GGA-PBEsol predicts that CaMgAg4 [F-43m] has a N(E) within ~0.4 eV of E$_{F}$ of 0.481 states/eV per atom. GGA-PBEsol gives the (101) surface plane of NaBeP [P4/nmm] (slab thickness = 13.0 Å) a valence band maximum below the vacuum level of 4.4 eV. GGA-PBEsol gives Ti3RhPt2 [P4/mmm] a bulk modulus B$_{0}$ of 214 GPa. GGA-PBEsol predicts that oxygen substituting for nitrogen (O$_{N}$) (site 3 of 6) in In$_{7}$N$_{6}$As [P1] (sublattice concentration 1/12) has an energy of substitution of -2.2 eV. HSE gives the (11-20) surface of PtPd5 [P-6m2] (4.1 Å film) (remark: doubtful: it includes the strain energy of another functional's geometry) a γ$_{surf}$ of 1.6 J/m². PET-MAD-S 1.6 (machine-learned potential) predicts that aluminum substituting for germanium (Al$_{Ge}$) (site 2 of 9) in Ge$_{9}$Si$_{5}$ [Cm] (sublattice concentration 1/27) has an energy of substitution of 0.1 eV. WC predicts that the (001) surface plane of TiCuSb [I4/mmm] (slab thickness = 20.1 Å) has an electron work function of 3.8 eV. GGA-PBEsol gives LaY$_{2}$In$_{6}$ [P6/mmm] a bulk modulus B$_{0}$ of 63 GPa.